DFT results

Calculations on an O atom (in CH3Cl3MoO; bonded to C and Mo) of the adsorbed product of the step O-MoCl4* + MeOH → O-MoCl3(OMe)* + HCl (earlier: MoCl5 binds at O-H and loses Cl as HCl) on α-cristobalite SiO2(101) with 4.9 single silanols per nm² (coverage 0.61 per nm²) with PBEsol ΔSCF on r2SCAN+rVV10 geometries (remark: not checked against measurements; the product may have lower forms) yield a shift in oxygen 1s binding energy from that of oxygen bonded to hydrogen and carbon in methanol vapour of -0.98 eV.

With r2SCAN ΔSCF, we obtain for the N$_\text{O}$–Ge$_\text{Ga}$ pair in monoclinic Ga$_{2}$O$_{3}$ (charge 0, on the Ga site with 4 O at 1.84 to 1.87 Å and the O site with 4 Ga at 1.87 to 2.07 Å, atom: O with 1 Ge at 1.80 Å and 2 Ga at 1.88 to 1.99 Å, 1.8 Å from the defect) (remark: such values missed their lab check) an O 1s core-level shift relative to the same site in the perfect crystal of 0.52 eV, a ΔE$_{B}$(O 1s) relative to the perfect-crystal O site average of 0.65 eV, an O 1s BE shift due to initial-state effects, relative to the same lattice site in the pristine bulk of 0.59 eV and a core-hole screening component of the oxygen 1s XPS chemical shift vs. the same crystallographic site in the defect-free crystal of -0.07 eV.

Calculations on an O atom (bonded to 3 Zr at 2.08 to 2.25 Å; 5.2 Å from the defect's centre; 4.4 Å into the amorphous ZrO2 from the interface) at an O vacancy (charge +2; 1.7 Å into the amorphous ZrO2 from the interface) in a stack of ZrO$_{2}$ on Al$_{2}$O$_{3}$ (both amorphous) with HSE06 ΔSCF (remark: atoms' shifts narrowly missed their lab check; one small model of the interface; includes a wider rearrangement of the stack) yield an O 1s binding energy shift with respect to the same atom without the defect of 0.88 eV.

With HSE06 ΔSCF on r2SCAN geometries, we obtain for Al on Zn's site next to interstitial F in InGaZnO4 [P2/m] (Ga and Zn ordered in rows, charge 0, atom: O with 1 Al at 1.79 Å, 1 Ga at 1.79 Å, 1 Zn at 2.10 Å and 1 F at 2.30 Å, 1.8 Å from the defect) (remark: such values missed their lab check) an O 1s core-level shift relative to the same site in the perfect crystal of -1.14 eV and a ΔE$_{B}$(O 1s) relative to the perfect-crystal O site average of -0.87 eV.

Calculations on Ag$_\text{i}$ in m-HfO$_{2}$ (charge +3, atom: O with 1 Ag at 1.97 Å and 3 Hf at 2.16 to 2.25 Å, 2.0 Å from the defect) with PBEsol ΔSCF on r2SCAN geometries (remark: such values missed their lab check) yield an O 1s core-level shift relative to the same site in the perfect crystal of 1.45 eV and a ΔE$_{B}$(O 1s) relative to the perfect-crystal O site average of 1.21 eV.

With LAK ΔSCF on r2SCAN geometries, we obtain for an O atom (neighbours Zn at 2.02 Å (which has 4 O), Zn at 2.02 Å (4 O), In at 2.08 Å (5 O), In at 2.10 Å (5 O); 2.67 Å from the defect) at an O vacancy (charge +2; the missing O was bonded to 4 In; nearest metals In at 2.0 Å, In at 2.3 Å, In at 2.4 Å, In at 2.4 Å and Ga at 3.3 Å) in amorphous mixed oxide of indium, gallium and zinc in the atomic proportions 3:1:2 (remark: not checked against measurements; a learned potential made the glass; includes a lasting rearrangement of the glass; without the cell's charged background, about 0.2 eV higher per unit of positive charge) a XPS chemical shift ΔE$_{b}$ of the O 1s level relative to its mean in the defect-free film of 0.82 eV.

With HSE06 ΔSCF on r2SCAN geometries, we obtain for an O atom (neighbours Zn at 2.01 Å (which has 4 O), In at 2.12 Å (3 O), In at 2.16 Å (5 O), In at 2.34 Å (6 O); 2.65 Å from the defect) at an O vacancy holding two H (charge 0; as two H on metals; the missing O was bonded to 3 In and 1 Ga; nearest metals Ga at 1.9 Å, In at 2.3 Å, In at 2.3 Å, In at 2.4 Å and In at 3.5 Å) in amorphous mixed oxide of indium, gallium and zinc in the atomic proportions 5:1:3 (remark: not checked against measurements; a learned potential made the glass) a XPS chemical shift ΔE$_{b}$ of the O 1s level relative to its mean in the defect-free film of 0.42 eV.

With HSE06 ΔSCF on r2SCAN geometries, we obtain for an O atom (neighbours In at 2.09 Å (which has 4 O), In at 2.31 Å (4 O), In at 2.31 Å (6 O), In at 2.43 Å (6 O); 2.53 Å from the defect) at an O vacancy holding one H (charge +1; as H on metal; the missing O was bonded to 2 In and 2 Zn; nearest metals Zn at 1.9 Å, In at 2.0 Å, In at 2.2 Å, Zn at 2.4 Å and Zn at 3.0 Å) in amorphous mixed oxide of indium, gallium and zinc in the atomic proportions 5:1:6 (remark: not checked against measurements; a learned potential made the glass; without the cell's charged background, about 0.2 eV higher per unit of positive charge) a XPS chemical shift ΔE$_{b}$ of the O 1s level relative to its mean in the defect-free film of 0.17 eV.

With HSE06 ΔSCF, we obtain for an added O atom (bonded to 2 Si at 1.61 to 1.62 Å with an angle of 136°; 0.3 Å into the Si0.75Ge0.25 from the interface) at interstitial O (charge 0; 0.3 Å into the Si0.75Ge0.25 from the interface) in a stack of SiO$_{2}$-capped Si$_{0.75}$Ge$_{0.25}$(110) pseudomorphically strained to silicon (remark: atoms' shifts narrowly missed their lab check; one small model of the interface; includes this model's interface dipole) an O 1s BE shift (reference: mean peak position inside the amorphous SiO$_{2}$, defect absent) of -1.17 eV.

Calculations on H$_\text{i}$ in monoclinic ZrO$_{2}$ (charge +1, atom: O with 1 H at 0.98 Å, 3 Zr at 2.21 to 2.30 Å and 1 O at 2.61 Å, 1.0 Å from the defect) with r2SCAN ΔSCF (remark: such values missed their lab check; r2SCAN's shift here is over 25% off that measured for like bonds) yield an O 1s core-level shift relative to the same site in the perfect crystal of 2.41 eV, a ΔE$_{B}$(O 1s) relative to the perfect-crystal O site average of 2.19 eV, an O 1s BE shift due to initial-state effects, relative to the same lattice site in the pristine bulk of 1.63 eV and a core-hole screening component of the oxygen 1s XPS chemical shift vs. the same crystallographic site in the defect-free crystal of 0.78 eV.

With r2SCAN ΔSCF on HSE06 geometries, we obtain for an O atom (bonded to 1 H at 0.98 Å, 1 Al at 1.84 Å and 1 Ga at 1.88 Å; bonded to the added H; 0.2 Å into the amorphous InGa3Zn2O8 from the interface) at an O vacancy with added 2 H (charge +4; 0.7 Å into the amorphous InGa3Zn2O8 from the interface) in a stack of Al$_{2}$O$_{3}$ on InGa$_{3}$Zn$_{2}$O$_{8}$ (both amorphous) (remark: atoms' shifts narrowly missed their lab check; one small model of the interface; includes a wider rearrangement of the stack; the passivant doesn't stay bonded at the defect) an O 1s binding energy shift with respect to the same atom without the defect of 2.69 eV.

With HSE06 ΔSCF on r2SCAN geometries, we obtain for an O atom (of a hydroxyl; neighbours Zn at 2.07 Å (which has 4 O), In at 2.12 Å (5 O); H at 0.974 Å; 0.97 Å from the defect) at interstitial H (charge +1; as a hydroxyl; nearest metals Zn at 2.4 Å, Zn at 2.5 Å, In at 2.6 Å, Ga at 2.6 Å and In at 2.7 Å) in amorphous mixed oxide of indium, gallium and zinc in the atomic proportions 1:3:2 (remark: a learned potential made the glass; without the cell's charged background, about 0.2 eV higher per unit of positive charge) a XPS chemical shift ΔE$_{b}$ of the O 1s level relative to its mean in the defect-free film of 0.86 eV.

Calculations on an O atom (neighbours In at 2.00 Å (which has 6 O), In at 2.09 Å (5 O), In at 2.10 Å (6 O); 3.38 Å from the defect) at an O vacancy holding one H (charge +1; as H on metal; the missing O was bonded to 2 In and 2 Zn; nearest metals In at 1.9 Å, Zn at 1.9 Å, In at 2.4 Å, Zn at 2.4 Å and Zn at 3.7 Å) in amorphous mixed oxide of indium, gallium and zinc in the atomic proportions 2:1:3 with HSE06 ΔSCF on r2SCAN geometries (remark: not checked against measurements; a learned potential made the glass; without the cell's charged background, about 0.2 eV higher per unit of positive charge) yield a XPS chemical shift ΔE$_{b}$ of the O 1s level relative to its mean in the defect-free film of -0.54 eV.

With PBEsol ΔSCF on r2SCAN+rVV10 geometries, we obtain for an O atom (bonded to C; O-C 1.13 Å) of intact adsorbed Mo(CO)6 on Mo(110)-(2×1) with 0.5 ML of O in threefold hollow sites (coverage 0.89 per nm²) (remark: not checked against measurements; at best metastable, as a reacted form is lower) an O 1s XPS chemical shift (work function of the adsorbate-free surface added) from O bound to C in gas-phase molybdenum hexacarbonyl of -1.57 eV.

With LAK ΔSCF on r2SCAN geometries, we obtain for an O atom (neighbours Ga at 1.89 Å (which has 4 O), Ga at 1.89 Å (4 O), Ga at 1.98 Å (5 O)) in amorphous mixed oxide of indium, gallium and zinc in the atomic proportions 1:2:1 (defect-free, quenched sample 3) (remark: not checked against measurements; a learned potential made the glass) a XPS chemical shift ΔE$_{b}$ of the O 1s level relative to its mean in the defect-free film of 0.47 eV.

Calculations on an O atom (bonded to H and C, and to Ir of the surface; donating an H bond to O) of intact adsorbed hexafluoroacetylacetone (enol) on bare Ir(111) surface (coverage 0.98 per nm²) with PBEsol ΔSCF on r2SCAN+rVV10 geometries (remark: not checked against measurements) yield a core-level O 1s binding-energy shift (relative to O bonded to H and C in gaseous Hhfac, after adding the adsorbate-free surface's work function) of -2.52 eV.